Calculated properties

Within transition-state theory on rev-vdW-DF2//r2SCAN+rVV10 (no better than guessing on published processes), the initial uptake of bis(cyclopentadienyl)dihydridomolybdenum with no inhibitor on bare TiN(100) versus amorphous Al2O3 with 7.2 OH per nm² (p_precursor = 10 Pa) (remark: this method missed its lab check on sticking probabilities; first steps on ideal surfaces, not a film's selectivity; one patch of a glass that a learned potential made; the limits are for a further step that takes 1 s or no time; the slab has a lower form; this approach missed its lab check on selectivity; uptake on TiN(100) may be too high) is found to have a lower limit of log10 of the uptake rate on TiN(100) over that on Al2O3 at 350 °C of 7.6 and an upper bound of the log10 uptake-rate ratio of TiN(100) to Al2O3 at 350 °C of 9.8.